[GW (G0W0@r2SCAN)] monoclinic RbHgF2Br (space group P21/m), (110) face, 3.9 Å film: computed electronic band gap = 7.2 eV
[sX-LDA] tetragonal HfPd2Si2 (space group I4/mmm): mean density of states in a window of roughly ±0.2 eV centred on EF = 0.344 states/eV per atom
[MACE-MPA-0 (machine-learned potential)] monoclinic Sr2H3B5O11 (space group C2), neutral B vacancy (site 1 of 3), 42-atom cell, from the pure elements: ΔEf = 10.7 eV
[optB88-vdW] Ta2NbMoSe8 (space group P-6m2) (remark: doubtful: it includes the strain energy of another functional's geometry): E_f = -0.8 eV per atom